Computed values

[HISS] an O vacancy with added H near the interface of amorphous La2O3 on amorphous SiO2, 3.1 Å into the amorphous La2O3 from interface 1 (remark: one site in one model; a metastable level in HSE06; the glass itself may hold the carrier; the passivant doesn't stay bonded at the defect; includes a wider rearrangement of the stack; its depth differs with its charge; the same calculation in HSE06 missed its lab check): transition level above valence band of amorphous La2O3 (+3/+2) = 4.39 eV